Simulation summary

Compound, Space group, Case, Theory, Remark, Result
Ga₃PO₇, "R3m, rhombohedral", -, DD-RSH-CAM, -, calculated smallest direct gap 7.573 eV
Fe₂Co₃, "I4/mmm, tetragonal", -, HSE06, doubtful: it includes the strain energy of another functional's geometry, formation energy -0.35 eV per atom
InGa₅As₆, "P31m, trigonal", "+3% uniaxial strain along [11-20], other dimensions held", GFN1-xTB (tight binding), -, "energy relative to the unstrained cell 6.512 meV/atom; uniaxial stress, positive in tension 2.817 GPa"
Hf3Rh6Zn2Ga, Immm, -, r²SCAN, -, density of states within about 0.4 eV of the Fermi level 0.434 states/eV per atom; highest zone-centre vibration of the computed cell 203.8 cm⁻¹; energy of mixing from HfRh2Zn and HfRh2Ga in the Fm-3m structure -3.959 meV/atom